First-principles data

| Formula | Case | Method | Remark | Mean energy of the minority-spin Cu d level in the valence band (above the valence band edge) [eV] | Bottom of the minority-spin Cu d level in the valence band (above the valence band edge) [eV] | Top of the minority-spin Cu d level in the valence band (above the valence band edge) [eV] | Filling of the minority-spin Cu d level in the valence band [%] | Share on Cu of the minority-spin Cu d level in the valence band [%] |
|---|---|---|---|---|---|---|---|---|
| F-43m CdTe containing 4.5×10²⁰ cm⁻³ of Cu_Cd defects (3.12% of Cd sites) | regular array of uncharged dopant atoms, r2SCAN+rVV10-optimized cell of the undoped host, spin-orbit effects omitted | LAK on r2SCAN geometries | not checked against measurements | -0.25 | -0.52 | -0.130 | 96 | 31 |